In5BAlP7 [R3m] by DFT-r2SCAN (remark: doubtful: the gap is so narrow that the bands may be crossed or inverted) -> calculated bandgap energy 0.10 eV
Mg2Sc2O5 [P63/mmc] by DFT (LDA) -> calculated bandgap energy 2.85 eV
rhombohedral SrMgPt4Sn2 [R-3m, No. 166] by DFT-PBEsol -> calculated bandgap energy 0.00 eV
monoclinic KCuGaF6 [C2, No. 5] by DFT-PBEsol -> calculated bandgap energy 0.33 eV
Cu3SbSe4 [I-42m], +2% uniaxial strain along [001] by DFT-HSE06 -> calculated bandgap energy 0.00 eV [lab value: unstrained Cu3SbSe4 (I-42m): band gap 0.31 eV (300 K, reported gaps scatter widely, probably defects, absorption)]
Zr4Ti2BSb2 [Amm2] by DFT-r2SCAN -> calculated bandgap energy 0.00 eV
monoclinic HfTi2CrC4 [C2/m, No. 12] by DFT-HSE06 -> calculated bandgap energy 0.00 eV
hexagonal TlRbLa2O4 [P-6m2, No. 187], same cell size and shape as CsRbLa2O4 by evGW@r²SCAN -> calculated bandgap energy 3.56 eV
2H-BaNiO3 [P63/mmc], -2% biaxial strain in the (11-20) plane by TPSSh -> calculated bandgap energy 2.53 eV
AgCd2AlSe4 [Cm] by DFT-HSE06 -> calculated bandgap energy 1.23 eV
monoclinic ordered RbAl0.5Ga0.5S2 [C2, No. 5] by DFT-HSE06 (remark: doubtful: the cell may not be fully relaxed) -> calculated bandgap energy 4.13 eV
Al4ZrGeS10 [Amm2] by MN12-SX -> calculated bandgap energy 1.24 eV